Computed values

Formula	Symmetry	System	Functional	Surface energy [J/m2]
Zn2SiO4-III	Pnma	(100) surface, ending in Zn2O2 over O	r2SCAN	0.98
monoclinic indium sesquiselenide (In₂Se₃)	Cc, No. 9	(010)-oriented surface, outermost layer In, subsurface Se	r2SCAN+rVV10	0.54
perovskite-type YRh₃B(111)	Pm-3m, No. 221	outermost layer a half layer of B, subsurface YRh₃	r2SCAN	2.22
YCuS2	Pnma	(001) surface, ending in Cu over half a plane of S and 2 Y	r2SCAN	0.56
ZrNbO4	C2/m	(100) surface, ending in O over Nb, O and O	r2SCAN	1.11
monoclinic Tm₂Mo₂C₃(100)	C2/m, No. 12	outermost layer a half layer of C, subsurface Tm	r2SCAN	2.59
orthorhombic BaSi₂O₂N₂(010)	Pbcn, No. 60	outermost layer N, subsurface Si	r2SCAN	1.37
KHg2-type SrAl₂(110)	-	outermost layer Al, subsurface Sr	r2SCAN	1.04
orthorhombic LaInO3	Pnma	(110) surface, ending in O (out of LaO) over half a plane of O, La (out of LaO) and O	r2SCAN	1.40
Sr2NiTeO6	Fm-3m	(110) surface, ending in 2 O over Sr2NiTeO2	r2SCAN+U	1.30
monoclinic Mg(VO)₂(PO₄)₂(010)	P2₁/c, No. 14	outermost layer a half layer of O, subsurface V	r2SCAN+U	0.72
rhombohedral Ti₄CrC₅(10-110)	R-3m, No. 166	outermost layer Ti₄CrC₅, subsurface Ti₄CrC₅	r2SCAN	1.62
Nd2Te3	Pnma	(101) surface, ending in Te over Te and Te	r2SCAN+rVV10	0.64
trigonal Ba₃P₆O₆N₈(10-10)	P-3, No. 147	outermost layer P, subsurface O	r2SCAN	0.83
orthorhombic Ba₃Al₂As₄(001)	Pnma, No. 62	outermost layer Ba, subsurface As	r2SCAN+rVV10	0.78
tetragonal Ti₂MnGa(101)	P4/mmm, No. 123	outermost layer a half layer of Mn, subsurface Ti	r2SCAN	2.43